Calculated properties

According to r2SCAN+rVV10, the reaction HfCp2Cl2 → C10H9Cl2Hf* + H* (by C-H scission; HfCp2Cl2 = dichlorobis(cyclopentadienyl)hafnium) at a full inhibitor layer of aniline (bound by aniline → C6H6N* + ½ H2; 2.7 per nm²), less one molecule per cell, on W(110) (clean surface) (1.48 nm² surface unit cell) (remark: not checked against measurements) has a transition-state energy relative to the separated reactants of -0.78 eV, an energy barrier with respect to the adsorbed state of 0.74 eV, an increase in TS energy caused by the inhibitor, relative to the uninhibited surface, each at its best site of 1.55 eV and a reaction energy to the adsorbed products, relative to the separated reactants of -1.68 eV.

At the rev-vdW-DF2//r2SCAN+rVV10 level, the reaction Ru(EtCp)2 → C14H17Ru* + H* (by C-H scission; Ru(EtCp)2 = bis(ethylcyclopentadienyl)ruthenium) at a full inhibitor layer of benzoic acid (bound by PhCOOH → C7H5O2* + ½ H2; 1.9 per nm²), less one molecule per cell, on Ru(0001) (clean surface) (1.57 nm² surface unit cell) (remark: not checked against measurements; an unconfirmed saddle; the inhibitors move aside, over an unknown barrier) shows a transition-state energy relative to the separated reactants of -1.13 eV, an energy barrier with respect to the adsorbed state of 1.00 eV and an increase in TS energy caused by the inhibitor, relative to the uninhibited surface, each at its best site of 0.70 eV.

At the RPBE//r2SCAN+rVV10 level, the reaction C8H17S* + H2 → OctSH + H* at a full inhibitor layer of 1-octanethiol (bound by OctSH → C8H17S* + ½ H2; 5.6 per nm²) on bare TiN(100) slab (1.78 nm² surface unit cell) (remark: r2SCAN+rVV10 missed its lab check on layers' densities and losses; a higher saddle may lie on the way) shows a transition-state energy relative to the separated reactants of 1.22 eV and a largest barrier from any local minimum along the path of 0.54 eV.

At the optB88-vdW//r2SCAN+rVV10 level, the reaction O-H* + MoCl5 → O-MoCl4* + HCl at a full inhibitor layer of acetylacetone (enol) (bound by Hacac + OH* → C5H7O2* + H2O; 3.3 per nm²) on amorphous HfO$_{2}$ with 6.7 OH per 100 Å² of surface (1.19 nm² surface unit cell) (remark: not checked against measurements; from a constrained structure, not a true saddle; one patch of a glass that a learned potential made) shows a transition-state energy relative to the separated reactants of 0.07 eV and an increase in TS energy caused by the inhibitor, relative to the uninhibited surface, each at its best site of 1.95 eV.

According to rev-vdW-DF2//r2SCAN+rVV10, the reaction [C4H9S]* + Ru(PhEt)(Et-chd) → [C4H9S]Ru(PhEt)* + Et-chd (Ru(PhEt)(Et-chd) = (1-ethyl-1,4-cyclohexadiene)(ethylbenzene)ruthenium) at a full inhibitor layer of butanethiol (bound by BuSH → C4H9S* + ½ H2; 6.1 per nm²), less one molecule per cell, on Cu(111) (clean surface) (1.48 nm² surface unit cell) (remark: not checked against measurements; from a constrained structure, not a true saddle; its electronic state is in doubt) has a transition-state energy relative to the separated reactants of 3.63 eV and an energy barrier with respect to the adsorbed state of 4.23 eV.

According to HSE06-D3(BJ)//r2SCAN+rVV10, the reaction Mo(CO)6 → Mo(CO)5* + CO at a full inhibitor layer of (dimethylamino)dimethyl(octyl)silane (bound by SiMe2(nOct)(NMe2) + H* → SiC10H23* + C2H7N; 2.8 per nm²), less one molecule per cell, on amorphous SiO$_{2}$ with 4.1 OH per 100 Å² of surface (1.45 nm² surface unit cell) (remark: not checked against measurements; one patch of a glass that a learned potential made; the reference layer relaxed to a lower form; the slab has a lower form) has a transition-state energy relative to the separated reactants of 0.96 eV, an energy barrier with respect to the adsorbed state of 1.51 eV, an increase in TS energy caused by the inhibitor, relative to the uninhibited surface, each at its best site of 0.71 eV, a reaction energy to the adsorbed products, relative to the separated reactants of 0.31 eV and a ΔE$_{rxn}$ (separated reactants → separated products) of 0.49 eV.